Computed values

Within r2SCAN meta-GGA, the (0001) surface of Sc4Pd2CuGa (R-3m) (ending in half a plane of Cu over Sc) is found to have an electron work function of 3.1 eV.
Within r2SCAN meta-GGA, a (10-11) slab of MgAl₂Si₂ (P-3m1) (terminated by Al over Si) is found to have an electron work function of 3.9 eV.
A (10-12) slab of Zr₃AlC₂ MAX phase (terminated by half a layer of Al₂C₂ over Zr) was studied in r2SCAN meta-GGA, where its electron work function equals 4.0 eV.
The (20-1) surface of monoclinic BaIrO3 (C2/m) (ending in O (out of BaO3) over Ba, O (out of BaO) and IrO2) was studied in r2SCAN meta-GGA, where its electron work function equals 4.0 eV.
A (001) slab of SrSn (Cmcm) (terminated by SrSn over SrSn) was studied in r2SCAN meta-GGA, where its electron work function equals 3.4 eV.
A (10-11) slab of Ti₄Al₂CN (P-3m1) (terminated by Ti over C) was studied in r2SCAN meta-GGA, where its electron work function equals 3.3 eV.
Within r2SCAN+rVV10, the (101) surface of Ba2Sb (I4/mmm) (ending in half a plane of Ba over Ba and Sb) is found to have an electron work function of 2.4 eV.
Within r2SCAN meta-GGA, the (010) surface of U2W3Si4 (P21/c) (ending in UW over Si) is found to have an electron work function of 3.1 eV.
The (01-1) surface of Ti3Te5 (P-1) (ending in 5 Te over Ti and 3 Ti) was studied in r2SCAN+rVV10, where its electron work function equals 5.0 eV.
A (0001) slab of Mn₃Ru₃ZnP₄ (P-6m2) (terminated by Ru₃P₃ over Mn₃ZnP) was studied in r2SCAN meta-GGA, where its electron work function equals 5.1 eV.
Within r2SCAN meta-GGA, a (001) slab of LaY₂Ni₄Zn₂ (C2/m) (terminated by Y over Ni) is found to have an electron work function of 2.8 eV.
Within r2SCAN meta-GGA, a (101) slab of ZrNi₂Al₅ (I4/mmm) (terminated by Al over Al and Ni) is found to have an electron work function of 4.3 eV.